* amorphous SiO2 with 4.1 OH per nm², reaction O-H* + HfCpCl3 → O-Hf(C5H5)Cl2* + HCl (HfCpCl3 = trichloro(cyclopentadienyl)hafnium) at a full inhibitor layer of bis(dimethylamino)dimethylsilane (bound by SiMe2(NMe2)2 + H* → SiC4H12N* + C2H7N; 2.1 per nm²), less one molecule per cell,, 1.45 nm² cell: optB88-vdW//r2SCAN+rVV10 (remark: not checked against measurements; one patch of a glass that a learned potential made; the reference layer relaxed to a lower form; the slab has a lower form) E<sub>TS</sub> relative to the separated reactants -0.28 eV, activation energy from the adsorbed state 0.66 eV, transition-state destabilization by the inhibitor (positive if raised), inhibited minus uninhibited surface at their respective best sites 0.26 eV, ΔE<sub>rxn</sub> (separated reactants → adsorbed products) -0.70 eV, ΔE<sub>rxn</sub> (separated reactants → separated products) -0.33 eV
* Ru in P6<sub>3</sub>/mmc, No. 194, bound vacancy–chlorine pair, Cl next to 9 Ru: r2SCAN meta-GGA partial charge on chlorine from Bader analysis -0.47 e, chlorine atomic volume V from Bader partitioning 13.4 Å³
* wurtzite GaN, N-site Sb (Sb<sub>N</sub>), net spin 2 μB at charge +2 and 1 μB at charge +1: HISS (remark: the spin is unsure; such values missed their lab check) E<sub>rel</sub> (q = +2, from the q = +1 geometry) 0.52 eV, Huang-Rhys parameter for charge state +2, from the relaxed geometry of charge state +1 14, energy of the effective phonon mode at charge +2, 1D configuration coordinate for the +2/+1 transition 30 meV, E<sub>rel</sub> (q = +1, from the q = +2 geometry) 0.58 eV, Huang-Rhys parameter for charge state +1, from the relaxed geometry of charge state +2 15, energy of the effective phonon mode at charge +1, 1D configuration coordinate for the +2/+1 transition 34 meV
* gaseous FeS, name: iron monosulfide: CCSD(T)//ωB97X-D3(BJ) (remark: not checked against measurements; a ground state's spin is unsure) adiabatic ionization energy (AIE) 7.97 eV, electron affinity E(optimized neutral) − E(optimized anion) 1.84 eV, VDE of the anion 1.95 eV
* layer of atomic titanium adsorbed on silicon-terminated TiSi(210) (cell axes ordered b < c < a), 0.97 nm² cell: rev-vdW-DF2 (remark: not checked against measurements; lies above a mixture of thinner and denser layers in rev-vdW-DF2; the program warned about an electronic state) average formation energy per adsorbed species at 6.2 per square nanometre, referred to solid titanium 0.62 eV, average formation energy per adsorbed species at 8.2 per square nanometre, referred to solid titanium 0.47 eV, average formation energy per adsorbed species at 10.3 per square nanometre, referred to solid titanium 0.39 eV, average formation energy per adsorbed species at 12.3 per square nanometre, referred to solid titanium 0.28 eV
* a-InGaZnO<sub>4</sub> (low density, 5.53 g/cc), O atom (bonded to 3 In and 1 Zn; 3.86 Å from the defect) at interstitial H (charge -1; as a hydroxyl; nearest metals In at 2.6 Å, Ga at 2.6 Å, Ga at 3.1 Å, In at 3.3 Å and Ga at 3.4 Å): LAK on r2SCAN geometries (remark: such values missed their lab check; a learned potential made the glass; metals trap two of the electrons, and in HSE06 such forms are almost never as stable as charge +1) electric quadrupole coupling constant C_Q of the O-17 nucleus 3.43 MHz
* CH2NH adsorbed on N-terminated ε-TaN(10-11): optB88-vdW//rev-vdW-DF2 (remark: the same calculation in rev-vdW-DF2 missed its lab check) adsorption energy ΔE<sub>ads</sub> (exothermic negative) -3.31 eV, formation energy w.r.t. CH<sub>4</sub>(g) + NH<sub>3</sub>(g) + H<sub>2</sub>(g) -0.97 eV
* ZnSe in F-43m, No. 216, Shockley partial with its Burgers vector at 30° to the dislocation line, Burgers vector 1/6⟨112⟩, line along ⟨110⟩, glide plane (111), core structure: glide set, unreconstructed, dipole array with cores 19 Å apart: r2SCAN meta-GGA (remark: not checked against measurements) shortest Zn-Se bond length at the Se core 2.36 Å, longest Zn–Se bond length in the Se dislocation core 2.64 Å
* atomic I adsorbed on Al-terminated θ-CuAl2(001) precovered with 10.9 Al per nm², 1.46 nm² cell: optB88-vdW//rev-vdW-DF2 (remark: the same calculation in rev-vdW-DF2 missed its lab check on clean surfaces) adsorption energy ΔE<sub>ads</sub> (exothermic negative) -2.98 eV, ΔΔE_ads vs. clean surface (positive = weaker binding) -0.15 eV
* amorphous In-Ga-Zn-O (In:Ga:Zn = 2:3:1), O atom (bonded to 1 In and 2 Ga; 3.88 Å from the defect) at interstitial H (charge -1; as H on metal; nearest metals In at 1.8 Å, In at 2.1 Å, Ga at 2.9 Å, In at 3.0 Å and Ga at 3.4 Å): r2SCAN meta-GGA (remark: such values missed their lab check; a learned potential made the glass; usually not the lowest form at this charge) electric quadrupole coupling constant C_Q of the O-17 nucleus 5.89 MHz, η (EFG) 0.62
* gaseous ZnEt(NEt2), name: (diethylamido)(ethyl)zinc: binary-encounter-Bethe (BEB) theory on Hartree-Fock orbitals with an ωB97M-V threshold (remark: not checked against measurements) total electron ionization cross section at 50 eV 20.1 Å², total electron ionization cross section at 70 eV 21.4 Å², total electron ionization cross section at 100 eV 21.0 Å², total electron ionization cross section at 200 eV 17.0 Å², total electron ionization cross section at 500 eV 10.3 Å², total electron ionization cross section at 1000 eV 6.37 Å²
* amorphous In-Ga-Zn-O (In:Ga:Zn = 4:2:3), O atom (neighbours Zn at 1.88 Å (which has 4 O), In at 2.12 Å (6 O), In at 2.17 Å (6 O), In at 2.60 Å (5 O); 2.65 Å from the defect) at interstitial H (charge -1; as H on metal; nearest metals In at 1.9 Å, In at 1.9 Å, Zn at 3.5 Å, Zn at 3.5 Å and In at 3.6 Å): LAK on r2SCAN geometries (remark: such values missed their lab check; a learned potential made the glass; usually not the lowest form at this charge; includes a lasting rearrangement of the glass) electric quadrupole coupling constant C_Q of the O-17 nucleus -1.94 MHz, η (EFG) 0.49